Calculated properties

| crystal | symmetry | theory | result |
|---|---|---|---|
| BaMgAlSn2 | I-4m2 | r²SCAN | ⟨V_Bader⟩(Ba) 29.2 Å³; ⟨V_Bader⟩(Mg) 7.6 Å³; ⟨V_Bader⟩(Al) 20.5 Å³; ⟨V_Bader⟩(Sn) 42.4 Å³ |
| ilmenite NiTiO3 | - | r2SCAN+U | ⟨V_Bader⟩(Ni) 8.8 Å³; ⟨V_Bader⟩(Ti) 6.9 Å³; ⟨V_Bader⟩(O) 11.7 Å³ |
| Au3SnBi | P21/c, monoclinic | r²SCAN | ⟨V_Bader⟩(Au) 22.8 Å³; ⟨V_Bader⟩(Sn) 22.3 Å³; ⟨V_Bader⟩(Bi) 24.1 Å³ |
| BaSrBiInO6 | P42/nnm, tetragonal | r²SCAN | ⟨V_Bader⟩(Ba) 22.4 Å³; ⟨V_Bader⟩(Sr) 17.0 Å³; ⟨V_Bader⟩(Bi) 12.1 Å³; ⟨V_Bader⟩(In) 11.2 Å³; ⟨V_Bader⟩(O) 14.1 Å³ |
| CaAu2Ga5 | Immm, orthorhombic | r²SCAN | ⟨V_Bader⟩(Ca) 14.6 Å³; ⟨V_Bader⟩(Au) 25.7 Å³; ⟨V_Bader⟩(Ga) 17.4 Å³ |
| Rb4KTl3Br8 | R-3m, rhombohedral | r2SCAN+rVV10 | ⟨V_Bader⟩(Rb) 29.2 Å³; ⟨V_Bader⟩(K) 22.4 Å³; ⟨V_Bader⟩(Tl) 33.8 Å³; ⟨V_Bader⟩(Br) 45.2 Å³ |
| Rb2CuCl2F4 | I4/mmm | r²SCAN | ⟨V_Bader⟩(Rb) 25.1 Å³; ⟨V_Bader⟩(Cu) 8.9 Å³; ⟨V_Bader⟩(Cl) 23.7 Å³; ⟨V_Bader⟩(F) 15.1 Å³ |
| Na3InAs2 | P21/c, monoclinic | r²SCAN | ⟨V_Bader⟩(Na) 10.3 Å³; ⟨V_Bader⟩(In) 24.2 Å³; ⟨V_Bader⟩(As) 43.6 Å³ |
| RuRh2Al8 | Immm | r²SCAN | ⟨V_Bader⟩(Ru) 29.2 Å³; ⟨V_Bader⟩(Rh) 33.0 Å³; ⟨V_Bader⟩(Al) 8.3 Å³ |
| Cr6RuSi | Pm-3, cubic | r²SCAN | ⟨V_Bader⟩(Cr) 11.1 Å³; ⟨V_Bader⟩(Ru) 18.2 Å³; ⟨V_Bader⟩(Si) 15.8 Å³ |
| ZrAl5 | Cmmm, orthorhombic | r²SCAN | ⟨V_Bader⟩(Zr) 16.6 Å³; ⟨V_Bader⟩(Al) 16.9 Å³ |
| CeCuSn | P63mc | r²SCAN | ⟨V_Bader⟩(Ce) 22.2 Å³; ⟨V_Bader⟩(Cu) 19.1 Å³; ⟨V_Bader⟩(Sn) 29.8 Å³ |
| Sr3CoTa2O9 | P-3m1 | r2SCAN+U | ⟨V_Bader⟩(Sr) 16.4 Å³; ⟨V_Bader⟩(Co) 8.5 Å³; ⟨V_Bader⟩(Ta) 8.7 Å³; ⟨V_Bader⟩(O) 13.2 Å³ |
| VNi14Sn | P4/mmm, tetragonal | r²SCAN | ⟨V_Bader⟩(V) 9.4 Å³; ⟨V_Bader⟩(Ni) 11.1 Å³; ⟨V_Bader⟩(Sn) 13.9 Å³ |
| PrOI | P4/nmm, tetragonal | r2SCAN+rVV10 | ⟨V_Bader⟩(Pr) 18.8 Å³; ⟨V_Bader⟩(O) 13.5 Å³; ⟨V_Bader⟩(I) 45.3 Å³ |
| La3Pd2Sn4 | C2/m, monoclinic | r²SCAN | ⟨V_Bader⟩(La) 24.3 Å³; ⟨V_Bader⟩(Pd) 26.2 Å³; ⟨V_Bader⟩(Sn) 30.4 Å³ |
| BaSrCe2O6 | P21/m, monoclinic | r²SCAN | ⟨V_Bader⟩(Ba) 23.5 Å³; ⟨V_Bader⟩(Sr) 17.9 Å³; ⟨V_Bader⟩(Ce) 15.6 Å³; ⟨V_Bader⟩(O) 15.5 Å³ |
| IrCuAl2 | Cmme, orthorhombic | r²SCAN | ⟨V_Bader⟩(Ir) 28.2 Å³; ⟨V_Bader⟩(Cu) 14.3 Å³; ⟨V_Bader⟩(Al) 5.3 Å³ |
| Cu2HfTeSeS | C2/m | r²SCAN | ⟨V_Bader⟩(Cu) 14.2 Å³; ⟨V_Bader⟩(Hf) 13.7 Å³; ⟨V_Bader⟩(Te) 32.4 Å³; ⟨V_Bader⟩(Se) 32.3 Å³; ⟨V_Bader⟩(S) 28.3 Å³ |
| Mg5In3 | Cmmm, orthorhombic | r²SCAN | ⟨V_Bader⟩(Mg) 9.3 Å³; ⟨V_Bader⟩(In) 44.5 Å³ |
| CaAl4S7 | Pmn21, orthorhombic | r²SCAN | ⟨V_Bader⟩(Ca) 16.1 Å³; ⟨V_Bader⟩(Al) 5.2 Å³; ⟨V_Bader⟩(S) 34.8 Å³ |
| CuAuAl2S4 | I-42m, tetragonal | r²SCAN | ⟨V_Bader⟩(Cu) 13.7 Å³; ⟨V_Bader⟩(Au) 24.1 Å³; ⟨V_Bader⟩(Al) 5.4 Å³; ⟨V_Bader⟩(S) 26.9 Å³ |
| Ca2Cu2ZrS5 | C2/m, monoclinic | r²SCAN | ⟨V_Bader⟩(Ca) 13.6 Å³; ⟨V_Bader⟩(Cu) 12.7 Å³; ⟨V_Bader⟩(Zr) 12.4 Å³; ⟨V_Bader⟩(S) 25.8 Å³ |
| Tl4Y3NpS8 | R-3m, rhombohedral | r2SCAN+rVV10 | ⟨V_Bader⟩(Tl) 29.6 Å³; ⟨V_Bader⟩(Y) 14.6 Å³; ⟨V_Bader⟩(Np) 20.7 Å³; ⟨V_Bader⟩(S) 29.3 Å³ |